First-principles data

GGA-PBEsol predicts that Ti4OsBi2 in I4/mcm has a G of 53 GPa and a modulus of elasticity of 135 GPa. r²SCAN predicts that Ti15MnSi16 in Cm, #8 has a G of 99 GPa and a modulus of elasticity of 244 GPa. r²SCAN gives brannerite CeTi2O6 a G of 64 GPa and a modulus of elasticity of 169 GPa. r²SCAN gives Mg3Rh5B2 in P4/mbm a G of 82 GPa and a modulus of elasticity of 211 GPa. r²SCAN gives Mn in P4_132, #213 a G of 71 GPa and a modulus of elasticity of 158 GPa. Experimentally, Mn (I-43m) has a Young's modulus of 200 GPa (293 K). Experimentally, Mn (complex cubic, I-43m) has a shear modulus of 82.6 GPa (polycrystal). r²SCAN gives TaAu in P4/mmm, #123 a G of 83 GPa and a modulus of elasticity of 221 GPa. r²SCAN predicts that Ag9Ge2O8(NO3) in P1 has a G of 13 GPa and a modulus of elasticity of 38 GPa. r²SCAN gives ZnBeS2 in R3m, #160 a G of 47 GPa and a modulus of elasticity of 119 GPa. r2SCAN+rVV10 gives OsPtSb6 in C2/m, #12 a G of 64 GPa and a modulus of elasticity of 161 GPa. r2SCAN+rVV10 predicts that V3N2 in R-3c, #167 has a G of 139 GPa and a modulus of elasticity of 363 GPa. r2SCAN+rVV10 gives BaIn in Cmcm a G of 18 GPa and a modulus of elasticity of 45 GPa. r²SCAN predicts that YHfAs2 in R-3m has a G of 68 GPa and a modulus of elasticity of 167 GPa.